Computed values

[GGA-PBEsol] α-cristobalite SiO2(101) with a single-silanol density of 4.9 nm⁻², band of the torsion of OH bonded to Si (one mode per cell) at the reacting site after the step O-H* + SiPh(OMe)3 → O-SiPh(OMe)2* + MeOH, A_cell = 1.6 nm² (remark: not checked against measurements; another conformer than in r2SCAN+rVV10; the product may have lower forms; rough, from few k-points): IIR per cell (in-plane, x + y) = 12 km/mol
[GGA-PBEsol] β-Si3N4(0001) surface terminated with 6.0 NH2 and 6.0 NH per nm², band of the bend of NH bonded to two Si (the highest in wavenumber of 3 such; one mode per cell) at the reacting site after the step N-H* + B2H6 → N-B2H5* + H2, A_cell = 1.5 nm² (remark: not checked against measurements; the product may have lower forms; rough, from few k-points): IIR per cell (in-plane, x + y) = 99 km/mol
[GGA-PBEsol] fully passivated Si(100)-2×1 with one NH2 on each dimer atom along one side of the row and one H on each along the other, band of the Si-N stretch of NH2 bonded to Si (2 modes per cell) at the reacting site before the step N-H* + Hf(NEtMe)4 → N-Hf(NEtMe)3* + HNEtMe, A_cell = 1.2 nm² (remark: not checked against measurements; rough, from few k-points): IIR per cell (in-plane, x + y) = 52 km/mol
[r2SCAN+rVV10] bare Ir(111), band of the rock of CH3 bonded to C (mixed with the twist of CH2 bonded to C and Ir; the lower in wavenumber of 2 such; 2 modes per cell) at the reacting site before the step Et* + H* → C2H6 (earlier: C2H6 dissociates at a bond to H), 1.0 nm² cell (remark: not checked against measurements): IR intensity per cell with the field normal to the surface = 3.5 km/mol